Formula; Case; Theory; Remark; Result
Si(111), with one H on each top Si atom; etch step (*Si)3Si• + XeF2(g) → (*Si)3SiF + XeF(g) (the dangling bond taking F from XeF2), 1.15 nm² cell; RPBE//r2SCAN+rVV10; "r2SCAN+rVV10 missed its lab check on barriers; no saddle was found; other bonds change too; semilocal DFT tends to lower or remove radicals' barriers"; overall activation energy (maximum energy rise from any state to any later state, desorption included) 2.20 eV
Co(0001) with 10.7 F per nm² on its terrace; etch step *CoF + *F → CoF2(g) (the Co is an adatom, and takes F from the terrace), 0.84 nm² cell; rev-vdW-DF2//r2SCAN+rVV10; "not checked against measurements; no saddle was found; the open-shell product is less sure"; overall energy barrier, desorption included (largest energy rise from any state to any later state) 1.65 eV
outward N diffusion at the Al-terminated (110) facet of γ-TiAl; indices of the four-atom cell, 1.5 N atoms/nm², from its most stable site up to 2.15 Å deep to that on the surface; rev-vdW-DF2; not checked against measurements; "overall barrier height excluding zero-point energy 1.90 eV; ZPE correction to E_a -0.02 eV"
F diffusion toward the bulk at the Si/Ti-terminated (131) face of TiSi₂ in the C54 phase; axes a < b < c, the most weakly bound atom of an adsorbed layer of 5.4 F atoms/nm² (4 per cell), with the others left on the surface, from its most stable site on the surface to that up to 2.15 Å deep; RPBE on rescaled rev-vdW-DF2 geometries; "not checked against measurements; the saddle leads to a state with a displaced host atom"; overall barrier height excluding zero-point energy 2.64 eV
inward diffusion of O at the Pt(111) surface; the most weakly bound atom of an adsorbed layer of 14.8 O atoms/nm² (7 per cell), with the others left on the surface, from its most stable site up to 2.15 Å deep to that 2.15 to 4.3 Å deep; RPBE on rescaled rev-vdW-DF2 geometries; "not checked against measurements; a host atom moved far off its site; metastable, as a structure with a displaced host atom lies lower; the saddle leads to a state with a displaced host atom"; overall barrier height excluding zero-point energy 1.61 eV
inward diffusion of B at the Si-terminated ZrSi2(021) surface; axes c < a < b, 1.6 B atoms/nm², from its most stable site on the surface to that up to 2.58 Å deep; rev-vdW-DF2; "not checked against measurements; the saddle leads to a state with a displaced host atom"; "overall barrier height excluding zero-point energy 1.29 eV; ZPE correction to E_a -0.05 eV; pre-exp. factor (300 °C) 1.1e+13 s⁻¹"
amorphous Al2O3 with 7.2 F per nm²; ligand transfer F* + SiCl3(CH3) → Cl* + SiFCl2(CH3), which hands Cl to a top Al atom (originally bonded to 2 O and 2 F), 1.11 nm² cell; HSE06-D3(BJ)//r2SCAN+rVV10; "r2SCAN+rVV10 missed its lab check on barriers; a more strongly bound state lies off this path; one patch of a glass that a learned potential made; the barrier may be largely the molecule's release from another site; the surface is metastable, as it has a lower form"; overall energy barrier, desorption included (largest energy rise from any state to any later state) 0.75 eV
outward diffusive transport of oxygen at the stepped (10-15)-oriented Ru surface; the most weakly bound atom of an adsorbed layer of 14.8 O atoms/nm² (15 per cell), with the others left on the surface, from its most stable site 2.15 to 4.3 Å deep to that up to 2.15 Å deep; BEEF-vdW on rescaled rev-vdW-DF2 geometries; not checked against measurements; overall barrier height excluding zero-point energy 1.34 eV
RuAl(110) at a terrace Cl density of 6.0 per nm²; etch step *RuCl3 + *Cl → RuCl4(g) (the Ru is an adatom, and takes Cl from the terrace), 1.00 nm² cell; rev-vdW-DF2//r2SCAN+rVV10; "not checked against measurements; a structure isn't fully relaxed; its electronic state is in doubt; r2SCAN+rVV10's magnetism here may be an artefact; the open-shell product is less sure; the saddle may be that of another motion"; overall energy barrier, desorption included (largest energy rise from any state to any later state) 4.73 eV
LiF (100); ligand transfer F* + Si(CH3)4 → CH3* + SiF(CH3)3, which hands CH3 to a top Li atom (originally bonded to 5 F), 1.18 nm² cell; RPBE//r2SCAN+rVV10; "r2SCAN+rVV10 missed its lab check on barriers; a lower path may exist; includes a rearrangement after desorption"; overall energy barrier, desorption included (largest energy rise from any state to any later state) 3.42 eV
outward N diffusion at Ti₅Si₃(0001) (Si/Ti termination); 2.1 N atoms/nm², from its most stable site 2.15 to 4.3 Å deep to that up to 2.15 Å deep; rev-vdW-DF2; not checked against measurements; "overall barrier height excluding zero-point energy 3.29 eV; ZPE correction to E_a -0.02 eV; pre-exp. factor (300 °C) 7.8e+12 s⁻¹"
inward diffusion of N at the ferromagnetic Ni(111) surface; 2.1 N atoms/nm², from its most stable site up to 2.15 Å deep to that 2.15 to 4.3 Å deep; rev-vdW-DF2; this method missed its lab check; "overall barrier height excluding zero-point energy 2.03 eV; ZPE correction to E_a -0.01 eV; pre-exp. factor (300 °C) 6.7e+12 s⁻¹"
α-cristobalite SiO₂(101) surface with 4.9 single silanol groups/nm²; "reaction O-Al(NMe2)2* + NH3 → O-Al(NH2)(NMe2)* + HNMe2 (co-reactant's ligand exchange; following O-H* + Al(NMe2)3 → O-Al(NMe2)2* + HNMe2; the grafted Al is bonded to one O and one OH of the surface), 1.63 nm² cell"; HSE06-D3(BJ)//r2SCAN+rVV10 with a CCSD(T) cluster correction; "r2SCAN+rVV10 missed its lab check on barriers; a higher saddle may lie on the way; the path ends above the lowest product, and the step's own rise may be far lower; the saddle covers only a later part of the step"; overall activation energy (maximum energy increase from any state to any later state, including desorption) 1.91 eV
aminated m-HfO₂(001) with 3.8 bridging NH₂ and 3.8 bridging OH per nm²; etch step *Hf + *OH + HF(g) + H2O(g) → *Hf-F + H2O(g) + H2O(g) (HF turning OH into H2O, with H2O as the proton's relay), 1.06 nm² cell; rev-vdW-DF2//r2SCAN+rVV10; "not checked against measurements; a barrierless path may exist; a higher saddle may lie on the way; other bonds change too; the path doesn't form the gaseous product; the surface is metastable, as it has a lower form"; overall energy barrier, desorption included (largest energy rise from any state to any later state) 1.39 eV
outward N diffusion at TiSi(210) (Si/Ti termination); axes b < c < a, 1.0 N atoms/nm², from its most stable site 2.15 to 4.3 Å deep to that up to 2.15 Å deep; BEEF-vdW on rescaled rev-vdW-DF2 geometries; not checked against measurements; overall barrier height excluding zero-point energy 0.77 eV
hydroxylated monoclinic-phase ZrO₂(-111) slab with 2.3 on-top OH, 2.3 bridging OH and 2.3 H₂O per nm²; reaction O-H* + Ti(OiPr)4 → O-Ti(OiPr)3* + iPrOH (first ligand exchange), 1.33 nm² cell; rev-vdW-DF2//r2SCAN+rVV10; "r2SCAN+rVV10 missed its lab check on barriers; the path ends above the lowest product, and the step's own rise may be far lower"; overall activation energy, largest rise from any state to a later one, with desorption included 1.29 eV